Simulation summary

| Compound | Case | Method | Remark | Log10 of the equilibrium fractional coverage by the intact molecule, ignoring reactions (250 °C) |
|---|---|---|---|---|
| model SiOCH: methylated a-SiO$_{2}$, 2.8 Si-CH$_{3}$ nm⁻², 1.4 OH nm⁻² | (cyclopentadienyl)tris(dimethylamido)hafnium adsorbed, 1.45 nm² cell, gas at 10 Pa | transition-state theory on ωB97M-V//r2SCAN+rVV10 | not checked against measurements; one patch of a glass that a learned potential made; the slab may have a lower form | -6.4 |